Fe3NiB4 (Pmn21), (100) biaxial strain, ε = +1.5% by SevenNet-0 (machine-learned potential) => strain energy per atom 2.265 meV atom⁻¹, half-trace of the in-plane stress tensor (compression negative) 2.999 GPa
PbSiGe2 (R3m), (11-20) biaxial strain, ε = -3% by PET-OMAD-S (machine-learned potential) => strain energy per atom 13.55 meV atom⁻¹, half-trace of the in-plane stress tensor (compression negative) -2.962 GPa
WMoS2Te2 (P3m1), [1-100]–[11-20] shear strain: +4.5% by optB88-vdW => strain energy per atom 8.888 meV atom⁻¹, τ 2.794 GPa
SnSi3 (Fmm2), (010) biaxial strain, ε = -0.75% by DFT (PBEsol) => strain energy per atom 1.192 meV atom⁻¹, half-trace of the in-plane stress tensor (compression negative) -0.992 GPa
LiC (Immm), +4.5% biaxial strain parallel to (001), zero out-of-plane strain by MACE-MPA-0 (machine-learned potential) => strain energy per atom 21.25 meV atom⁻¹, half-trace of the in-plane stress tensor (compression negative) 5.258 GPa
alpha-Si3N4 (P31c), (11-20) biaxial strain, ε = +1% by GFN1-xTB (tight binding) => strain energy per atom 2.520 meV atom⁻¹, half-trace of the in-plane stress tensor (compression negative) 3.462 GPa
Al8P4Sb3As (R3m), -4.5% biaxial strain in the (0001) plane, other dimensions held by PET-OMAD-S (machine-learned potential) => strain energy per atom 51.69 meV atom⁻¹, half-trace of the in-plane stress tensor (compression negative) -8.457 GPa
GaAl2Sb3 (I-4m2), -0.5% uniaxial strain parallel to [001] by MACE-MPA-0 (machine-learned potential) => strain energy per atom 0.105 meV atom⁻¹, stress along the uniaxial loading direction (positive for tension) -0.225 GPa
PbCdSeTe (R3m), +2.4% biaxial strain parallel to (10-10), zero out-of-plane strain by DFT (PBE) (remark: doubtful) => strain energy per atom 9.740 meV atom⁻¹
GeSe, freestanding sheet, both in-plane lattice constants changed by -3% by RPBE (remark: doubtful: it relaxed to a cell whose proportions differ from the given one's by over 8%) => strain energy per atom 11.26 meV atom⁻¹, mean normal membrane stress (tension positive) -1.414 N/m
MgZn4O5 (I-4m2), uniaxially strained by -2.25% along [001], zero transverse strain by DFT (PBEsol) => strain energy per atom 3.897 meV atom⁻¹, stress along the uniaxial loading direction (positive for tension) -3.654 GPa
Zn2STe (R3m), (0001) biaxial strain, ε = -1.6% by PET-OMAD-S (machine-learned potential) => strain energy per atom 4.464 meV atom⁻¹, half-trace of the in-plane stress tensor (compression negative) -1.923 GPa
Hg2ZnTe3 (C2), -0.5% uniaxial strain parallel to [100] by PET-OMat-S+D3(BJ) (machine-learned potential) => strain energy per atom 0.113 meV atom⁻¹, stress along the uniaxial loading direction (positive for tension) -0.242 GPa
Sr2HfTiO6 (Pmm2), -1% uniaxial strain along [010] by DFT (PBEsol) => strain energy per atom 1.212 meV atom⁻¹, stress along the uniaxial loading direction (positive for tension) -2.837 GPa
LiBaBi (P-62m), +2% uniaxial strain parallel to [0001] by SevenNet-0 (machine-learned potential) => strain energy per atom 1.561 meV atom⁻¹, stress along the uniaxial loading direction (positive for tension) 0.720 GPa
TiSSe, freestanding sheet, uniaxially strained in-plane by +1.5%, normal to a shortest lattice vector by CHGNet 0.3.0 (machine-learned potential) => strain energy per atom 0.604 meV atom⁻¹, 2D uniaxial stress σ (positive in tension) 0.431 N/m
tetragonal PbTiO3, (110) biaxial strain, ε = -1% by PET-OMat-S (machine-learned potential) (remark: doubtful: it relaxed to a cell whose proportions differ from the given one's by over 8%) => strain energy per atom 1.383 meV atom⁻¹, half-trace of the in-plane stress tensor (compression negative) -1.615 GPa
ScInN2 (C2/m), (001) biaxial strain, ε = +3% by DFT (PBEsol) (remark: doubtful) => strain energy per atom 20.32 meV atom⁻¹
MgZnO2 (P3m1), (0001) biaxial strain, ε = -1% by rigid-ion Morse (force field) => strain energy per atom 1.203 meV atom⁻¹, half-trace of the in-plane stress tensor (compression negative) -1.663 GPa
YSc6InN8 (C2/m), +2.4% uniaxial strain parallel to [001] by SevenNet-0 (machine-learned potential) => strain energy per atom 4.483 meV atom⁻¹, stress along the uniaxial loading direction (positive for tension) 4.828 GPa
CaB6 (Pm-3m), (110) biaxial strain, ε = +0.8% by DFT (PBE) => strain energy per atom 1.024 meV atom⁻¹, half-trace of the in-plane stress tensor (compression negative) 2.251 GPa
TaSiC2 (P3m1), (0001) biaxial strain, ε = +1.5% by MACE-MPA-0 (machine-learned potential) => strain energy per atom 3.193 meV atom⁻¹, half-trace of the in-plane stress tensor (compression negative) 2.687 GPa
zinc-blende CdS (F-43m), [001]–[110] shear strain: +1.5% by PW91 => strain energy per atom 0.474 meV atom⁻¹, τ 0.390 GPa
Cu2WS4, freestanding sheet, uniaxially strained in-plane by +1%, normal to a shortest lattice vector by PET-OMat-S (machine-learned potential) => strain energy per atom 0.682 meV atom⁻¹, 2D uniaxial stress σ (positive in tension) 0.513 N/m